{"compound": "clean molybdenum (110) surface", "system": "HfCl4 adsorbed on a full inhibitor layer of aniline (bound by aniline → C6H6N* + ½ H2; 2.6 per nm²), 1.54 nm² cell", "method": "transition-state theory on r2SCAN+rVV10", "remark": "not checked against measurements; with estimated vibrations", "activation energy of non-dissociative desorption at 250 °C (Arrhenius) [eV]": 0.60, "log₁₀ of the Arrhenius prefactor for desorption of the intact molecule, in s⁻¹, at 250 °C": 17.1, "log10 of the molecular desorption rate constant in s⁻¹ at 150 °C": 9.9, "log10 of the molecular desorption rate constant in s⁻¹ at 250 °C": 11.3, "log10 of the molecular desorption rate constant in s⁻¹ at 350 °C": 12.2}
{"compound": "RuSi", "space_group": "Pm-3m, No. 221", "system": "H bound to the Si vacancy, H next to 2 Ru and 2 Si", "method": "DFT (r2SCAN)", "remark": "not checked against measurements", "ZPE-uncorrected E_bind(H_i–vacancy) with attraction taken as positive [eV]": 1.23, "vacancy trapping energy of interstitial hydrogen with zero-point correction (positive when trapping is favorable) [eV]": 1.28}
{"compound": "amorphous oxide of Ga and Zn in the atomic ratio 5:1", "system": "Ga atom (with a share of the trapped electrons; neighbours O at 1.85 and 1.92 Å; H at 1.63 Å; nearest metal Ga at 2.48 Å; 1.35 Å from the defect) at an O vacancy holding one H (charge -1; as H on metal; the missing O was bonded to 3 Ga; nearest metals Ga at 1.3 Å, Ga at 2.0 Å, Ga at 2.4 Å, Ga at 3.0 Å and Ga at 3.5 Å)", "method": "DFT (r2SCAN)", "remark": "a learned potential made the glass; metals trap two of the electrons, and in HSE06 such forms are almost never as stable as charge +1", "defect-induced increase in the s-electron population of the atom's sphere": 0.09}
{"compound": "the first intermediate in the aqueous cleavage of the Si-C bond of Si(OH)3-CH2SiH3 (a cluster model of SiC or SiCO) by acid hydrolysis with H3O⁺", "system": "2 further explicit waters, etchant at 1 mol/L, dissociative path; at this point: with the bond whole", "method": "B3LYP-D4/C-PCM", "distance between the central Si and the leaving C [Å]": 2.186}
{"compound": "GaRhLi2", "space_group": "F-43m, No. 216", "system": "r2SCAN structure", "method": "LAK + Boltzmann transport with a constant mean free path", "remark": "not checked against measurements", "transverse Lorentz-force magnetoresistance Δρ/ρ (mean over three axes, B × MFP = 100 T nm) [%]": 0.61, "transverse Lorentz-force magnetoresistance Δρ/ρ (mean over three axes, B × MFP = 1000 T nm) [%]": 21, "orbital contribution to the longitudinal magnetoresistance at Bλ = 100 T nm, averaged over x, y and z [%]": 0.21, "orbital contribution to the longitudinal magnetoresistance at Bλ = 1000 T nm, averaged over x, y and z [%]": 5.3}
{"compound": "α-quartz SiO2", "space_group": "P3221", "system": "B on Si's site next to P on Si's site, charge +1, C1 symmetry, local vibrational mode: the highest of 2, in a phonon gap", "method": "DFT (r2SCAN)", "fraction of the mode's kinetic energy on one O atom 1.44 Å from the defect B atom": 0.44, "mode kinetic energy fraction on the defect B": 0.16, "fraction of the mode's kinetic energy on one O atom 1.43 Å from the defect B atom": 0.10, "fraction of the mode's kinetic energy on one O atom 1.45 Å from the defect B atom": 0.08, "mode KE fraction on one nearby Si": 0.08, "mode kinetic energy fraction on the defect P": 0.03}
{"compound": "gas-phase reaction InCl2(NH2) → InCl2 + NH2", "method": "CCSD(T)//PBE0-D3(BJ)", "remark": "not checked against measurements", "bond dissociation energy at 298 K (as an enthalpy) [kJ/mol]": 289.5}
{"compound": "P42/nmc tetragonal ZrO2 containing 12.5% titanium on the metal sites", "system": "clamped to the polar phase's (111) plane at +2% biaxial strain, in its own lowest orientation, one quasi-random Zr28Ti4O64 cell", "method": "r2SCAN+rVV10", "remark": "the tetragonal cell is distorted, and is tetragonal only on average", "calculated density [g/cm^3]": 5.759, "effective IR-active phonon frequency [cm^-1]": 176}
{"compound": "silicon oxycarbide (amorphous, 9 at% C, 0 at% H, model formula Si42C10O64)", "system": "one H2O molecule, at one cell's lowest site, centred 2.11 Å from the nearest atom of the undisturbed glass, closest contact O to Si 1.85 Å, at rest", "method": "r2SCAN+rVV10", "remark": "the glass is a bond-switching model; for the intact gas, which may also react with the glass", "harmonic wavenumber ν̃ of the 7th highest guest mode in a rigid glass matrix [cm^-1]": 370, "harmonic wavenumber ν̃ of the 8th highest guest mode in a rigid glass matrix [cm^-1]": 330, "harmonic wavenumber ν̃ of the 9th highest guest mode in a rigid glass matrix [cm^-1]": 200}
{"compound": "bare Si(100) in the p(2×2) buckled-dimer reconstruction", "system": "F atom (bonded to Si of the surface; one of 2 alike) of reacted F2 (split into 2 × F (on Si)), coverage 0.85 per nm²", "method": "r2SCAN ΔSCF on r2SCAN+rVV10 geometries", "remark": "not checked against measurements; other products may be lower", "F 1s core-level shift (CLS) from F bonded to F in the free F2 molecule [eV]": -6.33, "F 1s XPS shift, initial-state part (ref. F bonded to F in F2 gas) [eV]": -3.07, "F 1s final-state shift with respect to F bound to F in gas-phase F2 [eV]": -3.26}
{"compound": "sphalerite-type ZnS(110) with a 2:1 mix of molecular and dissociated (SH + H) H2S, totaling one molecule per surface Zn", "system": "band of the scissor of SH2 bonded to Zn (4 modes per cell), 1.2 nm² cell", "method": "DFT-PBEsol", "remark": "not checked against measurements; rough, from few k-points", "infrared intensity per cell, sum of the two in-plane polarizations [km/mol]": 380}
{"compound": "amorphous Si3N4 surface with 4.3 NH2 nm⁻² and 4.3 NH nm⁻²", "system": "full inhibitor layer of pinacolborane (bound by HBpin + H* → BC6H12O2* + H2), 1.16 nm² cell, 1.7 molecules per nm²", "method": "r2SCAN+rVV10", "remark": "one patch of a glass that a learned potential made; the slab has a lower form", "mean B–N bond distance between adsorbate and surface [Å]": 1.41, "mean Bader charge of the largest adsorbed fragment of a molecule [e]": 0.75, "Δμ_z of the cell relative to the uninhibited surface, with z along the outward normal and positive meaning positive end outward [e Å]": 0.18}
{"compound": "N2 on EtCp-precovered Ru(0001) (1.9 EtCp/nm²)", "system": "1.59 nm² cell", "method": "RPBE//rev-vdW-DF2", "remark": "the same calculation in rev-vdW-DF2 missed its lab check on clean surfaces", "energy of adsorption (negative = exothermic) [eV]": -0.17}
{"compound": "gaseous SnMeBr3", "system": "name: tribromo(methyl)tin", "method": "ωB97X-D3(BJ)", "tin–carbon distance [Å]": 2.107, "center-to-ligand Sn-Br separation [Å]": 2.439, "bond angle ∠(Br–Sn–Br) [°]": 107, "Br–Sn–C valence angle [°]": 112}
{"compound": "free-standing (100) film of 8 cation layers cut from body-centred tetragonal (P42/mnm) AlN", "system": "indexed on a 5.3 × 5.3 × 3.1 Å cell, bare", "method": "r2SCAN+rVV10", "remark": "not checked against measurements", "ECoN in cation layer 1 from the surface (mean of both sides)": 3.4, "ECoN in cation layer 2 from the surface (mean of both sides)": 3.9, "ECoN in cation layer 3 from the surface (mean of both sides)": 4.0, "ECoN in cation layer 4 from the surface (mean of both sides)": 4.0}
{"compound": "isolated slab with 6 metal-atom layers built from bulk P21/c ZrO2 in the (001) orientation", "system": "with 2 H2O taken up on each face per 27 Å² cell", "method": "r2SCAN on r2SCAN+rVV10 geometries", "remark": "not checked against measurements", "ΔE vs. bulk m-phase (P21/c) and free H2O at 0 K [meV per cation]": -26.0}